Calculated properties

1. amorphous In-Zn oxide (In:Zn = 2:1), In atom (bonded to 6 O at 2.08 to 2.35 Å), defect-free, quenched sample 6: HSE06 on r²SCAN geometries (remark: such values missed their lab check, which had only other elements; a learned potential made the glass) quadrupole coupling C_Q of ¹¹⁵In -219 MHz
2. amorphous indium gallium oxide with an atomic In:Ga ratio of 2:1, In atom (with a share of the trapped electrons; neighbours O at 2.14, 2.20 and 2.38 Å; nearest metal In at 3.33 Å; 2.53 Å from the defect) at interstitial H (charge -1; as a hydroxyl; nearest metals Ga at 2.4 Å, In at 2.5 Å, In at 2.7 Å, In at 2.9 Å and In at 3.0 Å): HSE06 on r²SCAN geometries (remark: such values missed their lab check, which had only other elements; a learned potential made the glass; the structure isn't a minimum in HSE06; it may ionize in a larger cell; metals trap two of the electrons, and in HSE06 such forms are almost never as stable as charge +1; the sign means little, as η is near 1) quadrupole coupling C_Q of ¹¹⁵In -276 MHz, field-gradient asymmetry η 0.87
3. amorphous In-Ga-Zn-O (In:Ga:Zn = 1:4:1), In atom (bonded to 5 O; 3.36 Å from the defect) at interstitial H (charge -1; as a hydroxyl; nearest metals Zn at 2.4 Å, Ga at 2.5 Å, Zn at 2.6 Å, Ga at 2.6 Å and In at 3.1 Å): r²SCAN (remark: such values missed their lab check, which had only other elements; a learned potential made the glass; metals trap two of the electrons, and in HSE06 such forms are almost never as stable as charge +1; includes a lasting rearrangement of the glass) quadrupole coupling C_Q of ¹¹⁵In -183 MHz, field-gradient asymmetry η 0.64
4. amorphous In2O3, In atom (bonded to 6 O at 2.11 to 2.58 Å), defect-free, quenched sample 5: r²SCAN (remark: such values missed their lab check, which had only other elements; a learned potential made the glass) quadrupole coupling C_Q of ¹¹⁵In 217 MHz, field-gradient asymmetry η 0.51
5. amorphous In-Ga-Zn oxide (In:Ga:Zn = 4:1:1), In atom (bonded to 5 O; 3.11 Å from the defect) at an O vacancy holding two H (charge +2; as one H on metal and a hydroxyl; the missing O was bonded to 3 In; nearest metals In at 2.1 Å, In at 2.1 Å, In at 2.2 Å, In at 3.0 Å and In at 3.5 Å): LAK on r²SCAN geometries (remark: such values missed their lab check, which had only other elements; a learned potential made the glass; the structure isn't a minimum in HSE06) quadrupole coupling C_Q of ¹¹⁵In -268 MHz
6. amorphous In-Ga-Zn-O (In:Ga:Zn = 5:1:3), In atom (bonded to 5 O at 2.08 to 2.21 Å), melt-quench model no. 5, without defects: HSE06 on r²SCAN geometries (remark: such values missed their lab check, which had only other elements; a learned potential made the glass) quadrupole coupling C_Q of ¹¹⁵In 270 MHz
7. amorphous In-Zn oxide (In:Zn = 5:1), In atom (neighbours O at 2.07, 2.11, 2.12, 2.12 and 2.17 Å; nearest metal In at 3.17 Å; 1.98 Å from the defect) at an O vacancy (charge +2; the missing O was bonded to 4 In; nearest metals In at 2.0 Å, In at 2.5 Å, In at 2.9 Å, In at 3.0 Å and Zn at 3.2 Å): r²SCAN (remark: such values missed their lab check, which had only other elements; a learned potential made the glass; includes a lasting rearrangement of the glass) quadrupole coupling C_Q of ¹¹⁵In 202 MHz, field-gradient asymmetry η 0.45
8. amorphous In-Ga-Zn-O (In:Ga:Zn = 1:2:1), In atom (bonded to 5 O; 3.88 Å from the defect) at an O vacancy (charge 0; the missing O was bonded to 2 Ga and 1 Zn; nearest metals Zn at 1.6 Å, Ga at 1.7 Å, Ga at 2.3 Å, Ga at 2.8 Å and Zn at 3.7 Å): r²SCAN (remark: such values missed their lab check, which had only other elements; a learned potential made the glass) quadrupole coupling C_Q of ¹¹⁵In 154 MHz, field-gradient asymmetry η 0.38